First-principles data

## h-BN, Al_B–C_N complex, using measured cell parameters, net charge +1
DFT-r2SCAN results
remark: such values missed their lab check, which had only other elements
B 1s core-electron binding energy shift ΔCEBE referenced to defect-free bulk (initial-state model, mean of 2 atoms at a distance of 2.2 Å from the defect centre): 0.51 eV
B 1s core-electron binding energy shift ΔCEBE referenced to defect-free bulk (initial-state model, mean of 2 atoms at a distance of 2.7 Å from the defect centre): 0.54 eV
B 1s core-electron binding energy shift ΔCEBE referenced to defect-free bulk (initial-state model, mean of 2 atoms at a distance of 3.0 Å from the defect centre): 0.63 eV
B 1s XPS binding energy shift from the pristine host (initial-state approximation, one atom 3.1 Å away from the defect center): 1.53 eV
B 1s core-electron binding energy shift ΔCEBE referenced to defect-free bulk (initial-state model, mean of 2 atoms at a distance of 3.4 Å from the defect centre): 1.50 eV

## O-modified Ir(111) (0.25 ML O in fcc threefold hollows, 2×2) with 3.9 F per nm² adsorbed, reaction HF(g) → F(surface) + 1/2 H2(g), in-plane supercell area: 1.02 nm2
RPBE//r2SCAN+rVV10 results
remark: r2SCAN+rVV10 missed its lab check
average ΔE of reaction over the coverage range from zero to the present coverage: 0.52 eV

## Cr solute at the Σ19 (116)/[1-10] symmetrical tilt grain boundary of bcc Mo, 1 solute atom per 0.61 nm²
DFT-r2SCAN results
remark: not checked against measurements
free-surface segregation energy, ΔE_seg^FS, relative to substitutional solute in bulk Mo, with the solute where cleavage leaves it (negative = segregation favored): -0.81 eV

## reaction in water in which HF and H3O⁺ jointly split the Zr–N bond of a ZrF3-NHZr(OH)3 cluster mimicking an oxidized zirconium nitride surface, 1 M pre-complexed etchant, +3 explicit H2O, new metal-ligand bond forms first
ωB97M-V/C-PCM//B3LYP-D4 results
remark: this method missed its lab check; the change with temperature is unreliable; the metal has fewer neighbors than in many solids, so may react far more easily than its film; the metal may hold too few waters; ωB97M-V's barriers on metals are below measured ones; forms with a further bridge, which can be much lower, were left out
log10 k (Eyring, per bond, k in s⁻¹, 80 °C, 1 M preassociated etchant): 7.3